DFT results

DFT-LDA gives InAl3N3As (Pm) a volume of 14 Å³ per atom.
DFT (r2SCAN) gives Ir4Cu (I4/m) a calculated band gap of 0.0 eV.
DFT (r2SCAN) gives Rb2SnCd2Te4 (C2/m) a lowest optical phonon at the zone centre (negative if imaginary) of 20.61 cm⁻¹.
hybrid DFT (HSE06) gives Zn5Ge (C2/m) (on the lattice of Pd5Ge) (remark: without LO-TO splitting) a top optical phonon of 204 cm⁻¹.
hybrid DFT (HSE06) gives Ba3SrCl4Br4 (I4mm) a calculated band gap of 5.6 eV.
PBE0 gives Cu4Zn2Si2Se5S3 (P1) (+4.5% [001]/[100] shear strain) a calculated band gap of 2.8 eV.
DFT-LDA gives Zr2Nb2CoIrSi4 (C222) a net moment of 0.1 μB per atom.
hybrid DFT (HSE06) predicts that SrSnO3 (R-3c) has a calculated band gap of 3.5 eV. Measurements on SrSnO3 (Pnma) find an optical gap of 3.88 eV (298 K, direct allowed transition, undoped, UV-visible absorption).
EAM (force field) predicts that W3Ta (Ama2) (remark: without LO-TO splitting) has a top optical phonon of 262 cm⁻¹.
DFT (PBEsol) predicts that CaAgIn (I4/mmm) has a density of states within about 0.2 eV of the Fermi level of 0.404 states/eV per atom, a shear modulus (Hill average) of 21.58 GPa, a Young's modulus (Hill average) of 56.04 GPa, an elastic constant C11 of 76.32 GPa, an elastic constant C12 of 25.20 GPa and an elastic constant C13 of 32.47 GPa.
v2-sregTM predicts that Hf4GaP (I422) has a calculated band gap of 0.0 eV.
DFT-LDA predicts that RbAg3Te2 (P-3m1) (remark: doubtful: it relaxed to a cell whose proportions differ from the given one's by over 8%) has a hole mass (harmonic mean over directions) of 0.422 m_e, a shear modulus (Hill average) of 12.28 GPa, a Young's modulus (Hill average) of 31.11 GPa, an elastic constant C11 of 47.24 GPa and an elastic constant C12 of 16.13 GPa.
DFT (r2SCAN) predicts that W4Rh (I4/m) has a density of states within about 0.2 eV of the Fermi level of 0.989 states/eV per atom, a Drude plasma energy (mean over directions) of 5.127 eV, a Drude plasma energy (in the basal plane) of 4.964 eV, a Drude plasma energy (along c) of 5.440 eV, a resistivity times mean free path, ρλ (mean over directions) of 8.281 10⁻¹⁶ Ω m² and a resistivity times mean free path, ρλ (in the basal plane) of 8.884 10⁻¹⁶ Ω m².
rVV10 predicts that VTaCSe2 (P3m1) (under biaxial strain of -0.75% in the (11-20) plane) has a volume of 16 Å³ per atom.
TASK predicts that AgGaS2 (C2/m) has a calculated band gap of 1.8 eV. Experimentally, AgGaS2 (I-42d) has a band gap of 2.73 eV (direct).
DFT (PBEsol) gives Pb2MnO3 (Immm) (remark: not the ground state) a calculated band gap of 0.0 eV.